Relaxed structures from a DFT study of the reaction SnH2* → Sn* + H2(g) (elimination from an adsorbed fragment; the group's H leaves with one of its own H atoms) bridging the two atoms of one dimer (Si and Si) on otherwise H-covered Si(001)-2×1

They can include metastable forms and reference structures, such as a clean host or a free molecule. Learned potentials proposed many of the starting structures, and made any amorphous part.

A slab (H48Si112Sn), relaxed in r2SCAN+rVV10 with the first 64 atoms held:
161
Lattice="15.3748 0 0 0 15.3748 0 0 0 25" pbc="T T F"
H 1.922 0.789 6
H 5.766 0.789 6
H 9.609 0.789 6
H 13.453 0.789 6
H 1.922 3.055 6
H 5.766 3.055 6
H 9.609 3.055 6
H 13.453 3.055 6
H 1.922 4.633 6
H 5.766 4.633 6
H 9.609 4.633 6
H 13.453 4.633 6
H 1.922 6.899 6
H 5.766 6.899 6
H 9.609 6.899 6
H 13.453 6.899 6
H 1.922 8.476 6
H 5.766 8.476 6
H 9.609 8.476 6
H 13.453 8.476 6
H 1.922 10.742 6
H 5.766 10.742 6
H 9.609 10.742 6
H 13.453 10.742 6
H 1.922 12.32 6
H 5.766 12.32 6
H 9.609 12.32 6
H 13.453 12.32 6
H 1.922 14.586 6
H 5.766 14.586 6
H 9.609 14.586 6
H 13.453 14.586 6
Si 1.922 1.922 6.968
Si 5.766 1.922 6.968
Si 9.609 1.922 6.968
Si 13.453 1.922 6.968
Si 1.922 5.766 6.968
Si 5.766 5.766 6.968
Si 9.609 5.766 6.968
Si 13.453 5.766 6.968
Si 1.922 9.609 6.968
Si 5.766 9.609 6.968
Si 9.609 9.609 6.968
Si 13.453 9.609 6.968
Si 1.922 13.453 6.968
Si 5.766 13.453 6.968
Si 9.609 13.453 6.968
Si 13.453 13.453 6.968
Si 0 1.922 8.327
Si 3.844 1.922 8.327
Si 7.687 1.922 8.327
Si 11.531 1.922 8.327
Si 0 5.766 8.327
Si 3.844 5.766 8.327
Si 7.687 5.766 8.327
Si 11.531 5.766 8.327
Si 0 9.609 8.327
Si 3.844 9.609 8.327
Si 7.687 9.609 8.327
Si 11.531 9.609 8.327
Si 0 13.453 8.327
Si 3.844 13.453 8.327
Si 7.687 13.453 8.327
Si 11.531 13.453 8.327
Si 3.877 0 9.684
Si 7.655 0 9.684
Si 11.564 0 9.684
Si 15.342 0 9.684
Si 3.875 3.843 9.682
Si 7.653 3.842 9.681
Si 11.565 3.842 9.681
Si 15.343 3.843 9.682
Si 3.879 7.687 9.686
Si 7.66 7.687 9.69
Si 11.559 7.687 9.69
Si 15.34 7.687 9.686
Si 3.875 11.532 9.682
Si 7.653 11.533 9.681
Si 11.565 11.532 9.681
Si 15.343 11.532 9.682
Si 9.609 3.84 10.95
Si 9.609 11.535 10.95
Si 1.922 0 10.958
Si 9.609 0 10.959
Si 1.922 3.844 10.958
Si 1.922 7.687 10.958
Si 9.609 7.687 10.978
Si 1.922 11.531 10.958
Si 5.766 0 11.126
Si 13.453 0 11.126
Si 5.764 3.841 11.121
Si 13.455 3.841 11.122
Si 5.769 7.687 11.13
Si 13.45 7.687 11.13
Si 5.764 11.534 11.122
Si 13.455 11.534 11.121
Si 1.922 1.922 12.274
Si 9.609 1.923 12.271
Si 1.922 5.765 12.274
Si 9.609 5.751 12.279
Si 1.922 9.609 12.274
Si 9.609 9.623 12.28
Si 1.922 13.453 12.274
Si 9.609 13.452 12.271
Si 5.765 1.922 12.527
Si 13.453 1.922 12.527
Si 5.761 5.758 12.526
Si 13.457 5.758 12.526
Si 5.761 9.617 12.526
Si 13.457 9.617 12.526
Si 5.765 13.453 12.527
Si 13.453 13.453 12.527
Si 0.109 1.922 13.768
Si 3.734 1.922 13.767
Si 7.797 1.919 13.765
Si 11.421 1.919 13.765
Si 7.79 5.732 13.765
Si 11.428 5.733 13.765
Si 0.11 5.764 13.769
Si 3.733 5.764 13.769
Si 0.111 9.61 13.769
Si 3.733 9.61 13.768
Si 7.79 9.642 13.765
Si 11.428 9.642 13.765
Si 0.109 13.453 13.768
Si 3.734 13.453 13.768
Si 7.797 13.456 13.765
Si 11.421 13.456 13.765
Si 8.395 7.687 14.904
Si 10.823 7.688 14.904
Si 0.718 0 14.987
Si 3.126 0 14.987
Si 8.406 0 14.985
Si 10.813 0 14.985
Si 0.718 3.843 14.988
Si 3.126 3.843 14.988
Si 8.405 3.828 15.001
Si 10.814 3.828 15.001
Si 0.717 7.687 14.987
Si 3.126 7.687 14.987
Si 0.718 11.532 14.988
Si 3.126 11.532 14.988
Si 8.405 11.547 15.001
Si 10.814 11.547 15.002
H 0.183 0 16.381
H 3.661 0 16.381
H 7.869 -0.001 16.378
H 11.35 0 16.378
H 0.182 3.843 16.382
H 3.662 3.843 16.382
H 7.865 3.829 16.393
H 11.354 3.829 16.393
H 0.183 7.687 16.381
H 3.661 7.688 16.381
H 0.182 11.532 16.382
H 3.662 11.532 16.382
H 7.865 11.546 16.393
H 11.354 11.546 16.394
Sn 9.608 7.687 17.174
H 9.609 6.267 18.125
H 9.608 9.101 18.134

A slab (H46Si112Sn), relaxed in r2SCAN+rVV10 with the first 64 atoms held:
159
Lattice="15.3748 0 0 0 15.3748 0 0 0 25" pbc="T T F"
H 1.922 0.789 6
H 5.766 0.789 6
H 9.609 0.789 6
H 13.453 0.789 6
H 1.922 3.055 6
H 5.766 3.055 6
H 9.609 3.055 6
H 13.453 3.055 6
H 1.922 4.633 6
H 5.766 4.633 6
H 9.609 4.633 6
H 13.453 4.633 6
H 1.922 6.899 6
H 5.766 6.899 6
H 9.609 6.899 6
H 13.453 6.899 6
H 1.922 8.476 6
H 5.766 8.476 6
H 9.609 8.476 6
H 13.453 8.476 6
H 1.922 10.742 6
H 5.766 10.742 6
H 9.609 10.742 6
H 13.453 10.742 6
H 1.922 12.32 6
H 5.766 12.32 6
H 9.609 12.32 6
H 13.453 12.32 6
H 1.922 14.586 6
H 5.766 14.586 6
H 9.609 14.586 6
H 13.453 14.586 6
Si 1.922 1.922 6.968
Si 5.766 1.922 6.968
Si 9.609 1.922 6.968
Si 13.453 1.922 6.968
Si 1.922 5.766 6.968
Si 5.766 5.766 6.968
Si 9.609 5.766 6.968
Si 13.453 5.766 6.968
Si 1.922 9.609 6.968
Si 5.766 9.609 6.968
Si 9.609 9.609 6.968
Si 13.453 9.609 6.968
Si 1.922 13.453 6.968
Si 5.766 13.453 6.968
Si 9.609 13.453 6.968
Si 13.453 13.453 6.968
Si 0 1.922 8.327
Si 3.844 1.922 8.327
Si 7.687 1.922 8.327
Si 11.531 1.922 8.327
Si 0 5.766 8.327
Si 3.844 5.766 8.327
Si 7.687 5.766 8.327
Si 11.531 5.766 8.327
Si 0 9.609 8.327
Si 3.844 9.609 8.327
Si 7.687 9.609 8.327
Si 11.531 9.609 8.327
Si 0 13.453 8.327
Si 3.844 13.453 8.327
Si 7.687 13.453 8.327
Si 11.531 13.453 8.327
Si 3.877 0 9.684
Si 7.655 0 9.684
Si 11.564 0 9.684
Si 15.342 0 9.684
Si 3.874 3.842 9.681
Si 7.655 3.844 9.683
Si 11.564 3.844 9.683
Si 15.344 3.842 9.681
Si 3.878 7.688 9.686
Si 7.659 7.687 9.689
Si 11.559 7.687 9.689
Si 15.34 7.688 9.686
Si 3.877 11.53 9.686
Si 7.651 11.533 9.679
Si 11.567 11.533 9.679
Si 15.341 11.53 9.685
Si 9.609 11.543 10.94
Si 1.922 -0.001 10.958
Si 9.609 0.001 10.958
Si 1.922 3.843 10.957
Si 9.609 3.849 10.958
Si 1.922 7.687 10.958
Si 9.609 7.69 10.974
Si 1.922 11.529 10.959
Si 5.762 3.839 11.118
Si 13.456 3.839 11.118
Si 5.768 7.686 11.129
Si 13.45 7.686 11.129
Si 5.768 11.528 11.129
Si 13.45 11.528 11.128
Si 5.766 15.373 11.126
Si 13.452 15.373 11.126
Si 1.922 1.921 12.274
Si 9.609 1.925 12.268
Si 1.922 5.764 12.273
Si 9.609 5.768 12.292
Si 1.922 9.607 12.276
Si 9.609 9.631 12.266
Si 1.922 13.451 12.274
Si 9.609 13.454 12.27
Si 5.765 1.922 12.525
Si 13.454 1.922 12.525
Si 5.757 5.755 12.519
Si 13.461 5.755 12.519
Si 5.769 9.606 12.537
Si 13.45 9.607 12.536
Si 5.766 13.452 12.528
Si 13.453 13.452 12.528
Si 0.109 1.921 13.767
Si 3.735 1.921 13.767
Si 7.799 1.925 13.762
Si 11.42 1.925 13.762
Si 0.111 5.763 13.766
Si 3.733 5.763 13.766
Si 7.779 5.761 13.763
Si 11.44 5.761 13.763
Si 0.109 9.607 13.772
Si 3.735 9.607 13.772
Si 7.814 9.632 13.766
Si 11.405 9.632 13.766
Si 0.109 13.451 13.768
Si 3.734 13.451 13.768
Si 7.798 13.457 13.766
Si 11.421 13.458 13.766
Si 0.718 -0.001 14.986
Si 3.126 -0.001 14.986
Si 8.405 0.005 14.984
Si 10.813 0.006 14.984
Si 0.718 3.842 14.987
Si 3.126 3.842 14.987
Si 8.401 3.845 14.992
Si 10.817 3.846 14.992
Si 0.717 7.683 14.989
Si 3.126 7.684 14.989
Si 8.385 7.688 14.956
Si 10.833 7.689 14.956
Si 0.718 11.53 14.989
Si 3.126 11.53 14.989
Si 8.405 11.546 15
Si 10.813 11.546 15
H 0.183 -0.001 16.381
H 3.661 0 16.381
H 7.868 0.005 16.377
H 11.35 0.006 16.377
H 0.182 3.842 16.381
H 3.662 3.842 16.381
H 7.861 3.818 16.385
H 11.357 3.819 16.385
H 0.182 7.681 16.383
H 3.662 7.682 16.383
H 0.183 11.532 16.383
H 3.661 11.532 16.383
H 7.863 11.541 16.392
H 11.356 11.542 16.392
Sn 9.61 6.904 17.127

A slab (H48Si112Sn), relaxed in r2SCAN+rVV10 with the first 64 atoms held:
161
Lattice="15.3748 0 0 0 15.3748 0 0 0 27.5" pbc="T T F"
H 1.922 0.789 6
H 5.766 0.789 6
H 9.609 0.789 6
H 13.453 0.789 6
H 1.922 3.055 6
H 5.766 3.055 6
H 9.609 3.055 6
H 13.453 3.055 6
H 1.922 4.633 6
H 5.766 4.633 6
H 9.609 4.633 6
H 13.453 4.633 6
H 1.922 6.899 6
H 5.766 6.899 6
H 9.609 6.899 6
H 13.453 6.899 6
H 1.922 8.476 6
H 5.766 8.476 6
H 9.609 8.476 6
H 13.453 8.476 6
H 1.922 10.742 6
H 5.766 10.742 6
H 9.609 10.742 6
H 13.453 10.742 6
H 1.922 12.32 6
H 5.766 12.32 6
H 9.609 12.32 6
H 13.453 12.32 6
H 1.922 14.586 6
H 5.766 14.586 6
H 9.609 14.586 6
H 13.453 14.586 6
Si 1.922 1.922 6.968
Si 5.766 1.922 6.968
Si 9.609 1.922 6.968
Si 13.453 1.922 6.968
Si 1.922 5.766 6.968
Si 5.766 5.766 6.968
Si 9.609 5.766 6.968
Si 13.453 5.766 6.968
Si 1.922 9.609 6.968
Si 5.766 9.609 6.968
Si 9.609 9.609 6.968
Si 13.453 9.609 6.968
Si 1.922 13.453 6.968
Si 5.766 13.453 6.968
Si 9.609 13.453 6.968
Si 13.453 13.453 6.968
Si 0 1.922 8.327
Si 3.844 1.922 8.327
Si 7.687 1.922 8.327
Si 11.531 1.922 8.327
Si 0 5.766 8.327
Si 3.844 5.766 8.327
Si 7.687 5.766 8.327
Si 11.531 5.766 8.327
Si 0 9.609 8.327
Si 3.844 9.609 8.327
Si 7.687 9.609 8.327
Si 11.531 9.609 8.327
Si 0 13.453 8.327
Si 3.844 13.453 8.327
Si 7.687 13.453 8.327
Si 11.531 13.453 8.327
Si 3.877 0 9.684
Si 7.655 0 9.684
Si 11.564 0 9.684
Si 15.342 0 9.684
Si 3.875 3.843 9.682
Si 7.653 3.842 9.681
Si 11.565 3.842 9.681
Si 15.343 3.843 9.682
Si 3.879 7.687 9.686
Si 7.66 7.687 9.69
Si 11.559 7.687 9.69
Si 15.34 7.687 9.686
Si 3.875 11.532 9.682
Si 7.653 11.533 9.681
Si 11.565 11.532 9.681
Si 15.343 11.532 9.682
Si 9.609 3.84 10.95
Si 9.609 11.535 10.95
Si 1.922 0 10.958
Si 9.609 0 10.959
Si 1.922 3.844 10.958
Si 1.922 7.687 10.958
Si 9.609 7.687 10.978
Si 1.922 11.531 10.958
Si 5.766 0 11.126
Si 13.453 0 11.126
Si 5.764 3.841 11.121
Si 13.455 3.841 11.122
Si 5.769 7.687 11.13
Si 13.45 7.687 11.13
Si 5.764 11.534 11.122
Si 13.455 11.534 11.121
Si 1.922 1.922 12.274
Si 9.609 1.923 12.271
Si 1.922 5.765 12.274
Si 9.609 5.751 12.279
Si 1.922 9.609 12.274
Si 9.609 9.623 12.28
Si 1.922 13.453 12.274
Si 9.609 13.452 12.271
Si 5.765 1.922 12.527
Si 13.453 1.922 12.527
Si 5.761 5.758 12.526
Si 13.457 5.758 12.526
Si 5.761 9.616 12.526
Si 13.457 9.617 12.526
Si 5.765 13.453 12.527
Si 13.453 13.453 12.527
Si 0.109 1.922 13.768
Si 3.734 1.922 13.767
Si 7.797 1.919 13.765
Si 11.421 1.919 13.765
Si 7.79 5.732 13.765
Si 11.428 5.733 13.765
Si 0.11 5.764 13.769
Si 3.733 5.764 13.769
Si 0.111 9.61 13.769
Si 3.733 9.61 13.768
Si 7.79 9.642 13.765
Si 11.428 9.642 13.765
Si 0.109 13.453 13.768
Si 3.734 13.453 13.768
Si 7.797 13.456 13.765
Si 11.421 13.456 13.765
Si 8.395 7.687 14.904
Si 10.823 7.688 14.904
Si 0.718 0 14.987
Si 3.126 0 14.987
Si 8.406 0 14.985
Si 10.813 0 14.985
Si 0.718 3.843 14.988
Si 3.126 3.843 14.988
Si 8.405 3.828 15.001
Si 10.814 3.828 15.001
Si 0.717 7.687 14.987
Si 3.126 7.687 14.987
Si 0.718 11.532 14.988
Si 3.126 11.532 14.988
Si 8.405 11.547 15.001
Si 10.813 11.547 15.002
H 0.183 0 16.381
H 3.661 0 16.381
H 7.869 -0.001 16.378
H 11.35 0 16.378
H 0.182 3.843 16.382
H 3.662 3.843 16.382
H 7.865 3.829 16.393
H 11.354 3.829 16.393
H 0.182 7.687 16.381
H 3.661 7.688 16.381
H 0.182 11.532 16.382
H 3.662 11.532 16.382
H 7.864 11.546 16.393
H 11.354 11.546 16.394
Sn 9.608 7.687 17.174
H 9.609 6.267 18.125
H 9.608 9.101 18.134

A slab (H46Si112Sn), relaxed in r2SCAN+rVV10 with the first 64 atoms held:
159
Lattice="15.3748 0 0 0 15.3748 0 0 0 27.5" pbc="T T F"
H 1.922 0.789 6
H 5.766 0.789 6
H 9.609 0.789 6
H 13.453 0.789 6
H 1.922 3.055 6
H 5.766 3.055 6
H 9.609 3.055 6
H 13.453 3.055 6
H 1.922 4.633 6
H 5.766 4.633 6
H 9.609 4.633 6
H 13.453 4.633 6
H 1.922 6.899 6
H 5.766 6.899 6
H 9.609 6.899 6
H 13.453 6.899 6
H 1.922 8.476 6
H 5.766 8.476 6
H 9.609 8.476 6
H 13.453 8.476 6
H 1.922 10.742 6
H 5.766 10.742 6
H 9.609 10.742 6
H 13.453 10.742 6
H 1.922 12.32 6
H 5.766 12.32 6
H 9.609 12.32 6
H 13.453 12.32 6
H 1.922 14.586 6
H 5.766 14.586 6
H 9.609 14.586 6
H 13.453 14.586 6
Si 1.922 1.922 6.968
Si 5.766 1.922 6.968
Si 9.609 1.922 6.968
Si 13.453 1.922 6.968
Si 1.922 5.766 6.968
Si 5.766 5.766 6.968
Si 9.609 5.766 6.968
Si 13.453 5.766 6.968
Si 1.922 9.609 6.968
Si 5.766 9.609 6.968
Si 9.609 9.609 6.968
Si 13.453 9.609 6.968
Si 1.922 13.453 6.968
Si 5.766 13.453 6.968
Si 9.609 13.453 6.968
Si 13.453 13.453 6.968
Si 0 1.922 8.327
Si 3.844 1.922 8.327
Si 7.687 1.922 8.327
Si 11.531 1.922 8.327
Si 0 5.766 8.327
Si 3.844 5.766 8.327
Si 7.687 5.766 8.327
Si 11.531 5.766 8.327
Si 0 9.609 8.327
Si 3.844 9.609 8.327
Si 7.687 9.609 8.327
Si 11.531 9.609 8.327
Si 0 13.453 8.327
Si 3.844 13.453 8.327
Si 7.687 13.453 8.327
Si 11.531 13.453 8.327
Si 3.877 0 9.684
Si 7.655 0 9.684
Si 11.564 0 9.684
Si 15.342 0 9.684
Si 3.874 3.842 9.681
Si 7.655 3.844 9.683
Si 11.564 3.844 9.683
Si 15.344 3.842 9.681
Si 3.878 7.688 9.686
Si 7.659 7.687 9.689
Si 11.559 7.687 9.689
Si 15.34 7.688 9.686
Si 3.877 11.53 9.686
Si 7.651 11.533 9.679
Si 11.567 11.533 9.679
Si 15.341 11.53 9.685
Si 9.609 11.543 10.94
Si 1.922 -0.001 10.958
Si 9.609 0.001 10.958
Si 1.922 3.843 10.957
Si 9.609 3.849 10.958
Si 1.922 7.687 10.958
Si 9.609 7.69 10.974
Si 1.922 11.529 10.959
Si 5.762 3.839 11.118
Si 13.456 3.839 11.118
Si 5.768 7.686 11.129
Si 13.45 7.686 11.129
Si 5.768 11.528 11.129
Si 13.45 11.528 11.128
Si 5.766 15.373 11.126
Si 13.452 15.373 11.126
Si 1.922 1.921 12.274
Si 9.609 1.925 12.268
Si 1.922 5.764 12.273
Si 9.609 5.768 12.292
Si 1.922 9.607 12.276
Si 9.609 9.631 12.266
Si 1.922 13.451 12.274
Si 9.609 13.454 12.27
Si 5.765 1.922 12.525
Si 13.454 1.922 12.525
Si 5.757 5.755 12.519
Si 13.461 5.755 12.519
Si 5.769 9.606 12.537
Si 13.45 9.607 12.536
Si 5.766 13.452 12.528
Si 13.453 13.452 12.528
Si 0.109 1.921 13.767
Si 3.735 1.921 13.767
Si 7.799 1.925 13.762
Si 11.42 1.925 13.762
Si 0.111 5.763 13.766
Si 3.733 5.763 13.766
Si 7.778 5.761 13.763
Si 11.44 5.761 13.763
Si 0.109 9.607 13.772
Si 3.735 9.607 13.772
Si 7.814 9.632 13.766
Si 11.405 9.632 13.766
Si 0.109 13.451 13.768
Si 3.734 13.451 13.768
Si 7.798 13.457 13.766
Si 11.421 13.458 13.766
Si 0.718 -0.001 14.986
Si 3.126 -0.001 14.986
Si 8.405 0.005 14.984
Si 10.813 0.006 14.984
Si 0.718 3.842 14.987
Si 3.126 3.842 14.987
Si 8.401 3.845 14.992
Si 10.817 3.846 14.992
Si 0.717 7.683 14.989
Si 3.126 7.684 14.989
Si 8.385 7.688 14.956
Si 10.833 7.689 14.956
Si 0.718 11.53 14.989
Si 3.126 11.53 14.989
Si 8.405 11.546 15
Si 10.813 11.546 15
H 0.183 -0.001 16.381
H 3.661 0 16.381
H 7.868 0.005 16.377
H 11.35 0.006 16.377
H 0.182 3.842 16.381
H 3.662 3.842 16.381
H 7.861 3.818 16.385
H 11.357 3.819 16.385
H 0.182 7.681 16.383
H 3.662 7.682 16.383
H 0.183 11.532 16.383
H 3.661 11.532 16.383
H 7.863 11.541 16.392
H 11.356 11.542 16.392
Sn 9.61 6.904 17.127
